Computed values

r2SCAN+rVV10 predicts that the reaction O-La(iPrCp)2* + H2O + H2O → O-La(iPrCp)(OH)* + iPrCpH + H2O (co-reactant's ligand exchange; following O-H* + La(iPrCp)3 → O-La(iPrCp)2* + iPrCpH; the grafted La is bonded to two O and two OH of the surface) on α-cristobalite SiO2(101) with a single-silanol surface concentration of 4.9 × 10¹⁴ cm⁻² (1.63 nm² cell) (remark: this method missed its lab check on barriers; a higher saddle may lie on the way) has an activation barrier (from the adsorbed state) of 1.45 eV, a transition-state energy (relative to the separated reactants) of -0.27 eV, a reverse barrier (from the adsorbed products) of 0.74 eV and an overall barrier (largest rise from any state to a later one, desorption included) of 2.21 eV.